r2SCAN+rVV10 predicts that the reaction O-H* + O-ZnCl* → (O)2Zn* + HCl (later ligand exchange; following O-H* + ZnCl2 → O-ZnCl* + HCl; the grafted Zn is bonded to one O and one OH of the surface) on a-SiO2 with 4.1 OH/nm² (1.45 nm² cell) (remark: may be largely strain; one patch of a glass that a learned potential made) has a length of the new Zn-O bond in the product of 1.86 Å.